First-principles data

Q: What does r²SCAN+rVV10 give for LiClF<sub>2</sub> (#5)?
A: The density is 2.38 g cm⁻³ and the crystal binding energy relative to isolated atoms is 2.96 eV per atom.

Q: What does DFT (r2SCAN) give for KLiTe (#129)?
A: The density is 3.20 g cm⁻³, the energy relative to competing phases is -57 meV/atom and the crystal binding energy relative to isolated atoms is 2.83 eV per atom.

Task: estimate the DFT (r2SCAN) result for SrPdCd<sub>2</sub> (#63).
Answer: density 7.22 g cm⁻³, energy relative to competing phases -23 meV/atom, crystal binding energy relative to isolated atoms 2.53 eV per atom and DOS at E<sub>F</sub> 0.55 per eV per atom

Task: estimate the DFT-PBE result for Sc<sub>2</sub>NF<sub>2</sub> (#164).
Answer: density 3.47 g cm⁻³, energy relative to competing phases 8 meV/atom, crystal binding energy relative to isolated atoms 6.04 eV per atom and DOS at E<sub>F</sub> 0.25 per eV per atom